Computed values

Within revTPSS, As substituting for Te in Ca3CTe (Pm-3m) (25% As) is found to have a theoretical gap between filled and empty levels of 0.000 eV.
Hf1 O4 W1(100) (Cmmm, #65) (10.2 Å thin film) was studied in r2SCAN, where its density of states within about 0.2 eV of the Fermi level equals 0.433 states/eV per atom.
Within r2SCAN, C16 Zr2Fe(101) (4.2 Å thin film) is found to have a density of states within about 0.2 eV of the Fermi level of 1.166 states/eV per atom.
Ga1 In1 P2(11-20) (P3m1, #156) (10.0 Å thin film) was studied in PBEsol, where its theoretical smallest direct gap equals 1.518 eV. Experiment gives bulk Ga0.5In0.5P (alloy, F-43m) a band gap of 1.85 eV (direct).
Within r2SCAN, an In atom occupying a Si lattice site (next to 1 Ge and 3 Sn) in Ge1 Si2 Sn1 (P3m1, #156) (12.5% In substitution) is found to have a lattice constant a of 4.077 Å, a lattice constant c of 6.908 Å, a mean distance from the doped site to its 4 nearest neighbours of 2.669 Å and a change in volume per atom of 2.822 %.
The (101) surface of beta-MoGe2 (I4/mmm) (6.2 Å film) was studied in r2SCAN (remark: doubtful: it includes the strain energy of another functional's geometry), where its surface energy equals 1.7 J/m².
Neutral interstitial O in C2 Nb1 Sc1 (R-3m, #166) (supercell size: 28 atoms, reference: pure elements) was studied in r2SCAN, where its formation energy equals 0.2 eV.
Within PBEsol, B1 InN(001) (11.6 Å thin film) is found to have a mean distance to the nearest neighbour of 2.305 Å, a distance between the film's outermost nuclei of 9.259 Å and a shortest distance between two atoms of 2.298 Å.
A freestanding sheet of Br1 Cl3 N4 Ti4 (Fmm2, #42) (1 layer thick) was studied in PBE+D3(BJ), where its cleavage energy equals 0.3 J/m².
Within Stillinger-Weber (force field), Cd1 Hg1 Te3 Zn1 (Imm2, #44) is found to have a volume of 32 Å³ per atom.
C2 Ge2 Si7 Sn1 (Cm, #8) was studied in r2SCAN, where its density of states within about 0.4 eV of the Fermi level equals 0.095 states/eV per atom.
The neutral Au vacancy in Au1 Li3 (Fm-3m, #225) (32-site supercell) was studied in PBE+D3, where its density of states within about 0.4 eV of the Fermi level equals 0.346 states/eV per atom.